hydroxylated monoclinic HfO<sub>2</sub>(-111) slab carrying 2.3 bridging and 2.3 terminal OH groups per square nanometer, band of the Mo-O stretch of O bonded to Mo (one mode per cell) at the reacting site before the step O-MoF5* + H2O → O-MoF4(OH)* + HF (earlier: MoF6 binds at O-H and loses F as HF), cell area 1.3 nm² by r2SCAN+rVV10 (remark: not checked against measurements; other bonds also changed, which the equation doesn't show) => infrared intensity (per cell, field normal to the surface) 14 km/mol
low-cristobalite SiO<sub>2</sub>(101) (single-silanol coverage: 4.9 nm⁻²), band of the Si-O stretch of OH bonded to Hf and Si (one mode per cell) at the reacting site after the step Ge-O-H* + Hf(NMe2)4 → Ge-O-Hf(NMe2)3* + HNMe2 (earlier: GeCl4 binds at O-H and loses Cl as HCl, then H2O replaces the grafted group's Cl with OH, releasing HCl (three times)), cell area 1.6 nm² by r2SCAN+rVV10 (remark: not checked against measurements; the product may have lower forms) => infrared intensity (per cell, field normal to the surface) 120 km/mol